Ti3Fe2Ga (space group P4/mmm, no. 123) / DFT-PBEsol (remark: without LO-TO splitting) / ω_max(Γ) 341 cm-1
Zr2Ti2PdPt3Si4 (space group Fmm2, no. 42) / DFT-PBEsol / formation energy -0.94 eV per atom
CdI3 (space group C2) / DFT (LDA) (remark: doubtful: it relaxed to a cell whose proportions differ from the given one's by over 8%) / calculated band gap 1.55 eV
ordered AlP0.2Sb0.8 (space group I-4, no. 82) / DFT (LDA) (remark: doubtful: it includes the strain energy of another functional's geometry) / formation energy -0.22 eV per atom
L12 Pt3Ga (space group Pm-3m) / DFT (r2SCAN) (remark: without LO-TO splitting) / ω_max(Γ) 194 cm-1
VRuPtAu (space group Pmmm) / WC (remark: doubtful) / net spin moment 0.11 μB per atom
ordered Cd0.25Zn0.75Se0.5Te0.5 (space group Pm, no. 6) / DFT (r2SCAN) / formation energy -0.67 eV per atom
Mg6ZrS8 (space group Fm-3m, no. 225) / evGW@r2SCAN / calculated band gap 4.06 eV